* monoclinic C11H12F3NO2 in P21: r2SCAN+rVV10 mean Bader basin volume (C) 9.4 Å³, mean Bader basin volume (H) 6.5 Å³, mean Bader basin volume (O) 15.3 Å³, mean Bader basin volume (N) 8.8 Å³, mean Bader basin volume (F) 15.5 Å³
* tetragonal Y2Nb3Si4 (yttrium niobium silicide) in P41212: r²SCAN mean Bader basin volume (Y) 14.8 Å³, mean Bader basin volume (Nb) 16.4 Å³, mean Bader basin volume (Si) 20.9 Å³
* AgPdAsO6 in P-31c: r²SCAN mean Bader basin volume (Ag) 13.7 Å³, mean Bader basin volume (Pd) 10.6 Å³, mean Bader basin volume (As) 6.0 Å³, mean Bader basin volume (O) 11.4 Å³
* tetragonal sodium bismuth tetrafluoride in P4/mmm: r²SCAN mean Bader basin volume (Na) 8.3 Å³, mean Bader basin volume (Bi) 16.4 Å³, mean Bader basin volume (F) 15.0 Å³
* trigonal MoWTeSe3 in P3m1: r2SCAN+rVV10 mean Bader basin volume (W) 14.6 Å³, mean Bader basin volume (Mo) 14.7 Å³, mean Bader basin volume (Te) 28.0 Å³, mean Bader basin volume (Se) 24.6 Å³
* hexagonal AlZr4N3 (aluminum zirconium nitride) in P63/mmc: r²SCAN mean Bader basin volume (Al) 23.7 Å³, mean Bader basin volume (Zr) 13.1 Å³, mean Bader basin volume (N) 12.5 Å³
* rhombohedral TiV2C2 (titanium vanadium carbide) in R-3m: r²SCAN mean Bader basin volume (Ti) 7.8 Å³, mean Bader basin volume (V) 11.2 Å³, mean Bader basin volume (C) 11.4 Å³
* Sc3Zr3CuTe2 in P-62m: r²SCAN mean Bader basin volume (Sc) 13.6 Å³, mean Bader basin volume (Zr) 21.3 Å³, mean Bader basin volume (Cu) 24.0 Å³, mean Bader basin volume (Te) 34.6 Å³
* hexagonal Y2IrSi3 (yttrium iridium silicide) in P63/mmc: r²SCAN mean Bader basin volume (Y) 14.9 Å³, mean Bader basin volume (Ir) 26.9 Å³, mean Bader basin volume (Si) 19.3 Å³
* orthorhombic intermetallic Na3SrEu2Bi3 in Amm2: r2SCAN+rVV10 mean Bader basin volume (Na) 10.4 Å³, mean Bader basin volume (Sr) 23.4 Å³, mean Bader basin volume (Eu) 26.2 Å³, mean Bader basin volume (Bi) 60.5 Å³
* orthorhombic Y3IrSe2 (yttrium iridium selenide) in Fddd: r²SCAN mean Bader basin volume (Y) 15.6 Å³, mean Bader basin volume (Ir) 34.7 Å³, mean Bader basin volume (Se) 32.6 Å³
* orthorhombic intermetallic FeCo3Pt4 in Pmma: r²SCAN mean Bader basin volume (Fe) 9.6 Å³, mean Bader basin volume (Co) 10.1 Å³, mean Bader basin volume (Pt) 17.0 Å³
* trigonal Sr6N3I2Cl in P-3m1: r2SCAN+rVV10 mean Bader basin volume (Sr) 19.3 Å³, mean Bader basin volume (N) 23.3 Å³, mean Bader basin volume (I) 42.8 Å³, mean Bader basin volume (Cl) 31.9 Å³
* trigonal BiPtAlO6 (bismuth platinum aluminum oxide) in P-31c: r²SCAN mean Bader basin volume (Bi) 13.5 Å³, mean Bader basin volume (Pt) 11.9 Å³, mean Bader basin volume (Al) 3.1 Å³, mean Bader basin volume (O) 11.9 Å³
* Mn5Ir in C2/m: r²SCAN mean Bader basin volume (Mn) 12.7 Å³, mean Bader basin volume (Ir) 21.4 Å³
* orthorhombic Ca2NiFeN2 (calcium nickel iron nitride) in Pmmm: r²SCAN mean Bader basin volume (Ca) 12.7 Å³, mean Bader basin volume (Ni) 18.2 Å³, mean Bader basin volume (Fe) 18.5 Å³, mean Bader basin volume (N) 14.3 Å³